Compound, Space group, Case, Theory, Remark, Result
ZrTi6Sb6, P6/mmm, "(10-11) face, thickness t = 12.9 Å", DFT-r2SCAN, -, mean distance to the nearest neighbour 2.798 Å; distance between the film's outermost nuclei 11.71 Å; shortest distance between two atoms 2.701 Å
NaNiO2, Pmmn, "(010) face, thickness t = 9.0 Å", DFT-HSE06, doubtful: it includes the strain energy of another functional's geometry, surface energy -0.1 J/m2
NbTi3O8, Pmm2, "Cl substituting for O (site 2 of 6), 1 in 16", DFT-HSE06, -, density of states within about 0.4 eV of the Fermi level 0.179 states/eV per atom
RuCo2PtAl4, Cmmm, -, r2SCAN+rVV10, -, density of states within about 0.4 eV of the Fermi level 0.327 states/eV per atom